Simulation summary

Cd₃Hg₃Se₂Te₄ [Cm] was studied in optB88-vdW (remark: doubtful: it includes the strain energy of another functional's geometry), where its formation energy equals -0.26 eV/atom.
Within DFT (LDA), LuVSe₄ [I4₁/a] is found to have a formation energy of -0.86 eV/atom.
Within DFT-r2SCAN, LuAuO₂ [P6₃/mmc] is found to have a formation energy of -2.43 eV/atom.
Fe₅NiGa₂ [I4/mmm] was studied in PET-OMat-S (machine-learned potential), where its formation energy equals -0.14 eV/atom.
LaBiO₂Se [P2₁/m] was studied in DFT (LDA), where its formation energy equals -2.08 eV/atom.
Mg₂CdSe₂Te [Cmc2₁] was studied in DFT-r2SCAN, where its formation energy equals -1.12 eV/atom.
Within DFT-PBEsol, Y3RhIn2Al3 [P-62m] is found to have a formation energy of -0.68 eV/atom.
Ca4ClF7 [Pm] was studied in r2SCAN+D3(BJ) (remark: doubtful: it includes the strain energy of another functional's geometry), where its formation energy equals -3.99 eV/atom.
Within DFT (LDA), NaMgAgF6 [P312] is found to have a formation energy of -2.39 eV/atom.
Within DFT (LDA), YCr₂SiP [I4mm] (remark: not the ground state; doubtful: it includes the strain energy of another functional's geometry) is found to have a formation energy of -0.61 eV/atom.
ZnRu₂B₂ [P4/mbm] was studied in DFT-r2SCAN, where its formation energy equals -0.19 eV/atom.
LaPtZnAl₂ [I4mm] was studied in DFT-r2SCAN, where its formation energy equals -0.86 eV/atom.